DFT results

formula  symmetry  theory  result
AgAu6Ga2  #38  r²SCAN  reflectance (450 nm) 65 %; reflectance (550 nm) 73 %; reflectance (633 nm) 76 %; reflectance (650 nm) 76 %
VWRu  #129  r²SCAN  mean Bader basin volume (V) 9.4 Å³; mean Bader basin volume (W) 16.4 Å³; mean Bader basin volume (Ru) 17.1 Å³
ScMgB4  #191  r²SCAN  states at the Fermi level per eV per atom of its element (Sc 3d) 0.33; states at the Fermi level per eV per atom of its element (B 2p) 0.14
K2CeI4Br2  #12  r2SCAN+rVV10  electrons per atom (filled shells, K 3p) 6.0; band centre from the valence band top (filled shells, K 3p) -13.04 eV; electrons per atom (filled shells, Ce 5d) 2.1; electrons per atom (filled shells, Ce 4f) 1.0; band centre from the valence band top (filled shells, Ce 4f) -0.82 eV; electrons per atom (filled shells, I 5p) 5.3
ZrPtP  P-6m2  r²SCAN  resistivity times mean free path along worst axis 16.6 ×10⁻¹⁶ Ω m²
delta-cesium lead iodide  -  r2SCAN+rVV10  band centre from the valence band top (filled shells, I 5p) -1.31 eV
Y8As3S4  C2/m  r²SCAN  mean Bader basin volume (Y) 18.2 Å³; mean Bader basin volume (As) 33.1 Å³; mean Bader basin volume (S) 28.2 Å³
K3Bi2(PO4)3  C2/c  r2SCAN with spin–orbit coupling  valence spin splitting 0.00 meV; valence spin splitting coefficient α 0.00 eV Å; conduction spin splitting 0.00 meV; conduction spin splitting coefficient α 0.00 eV Å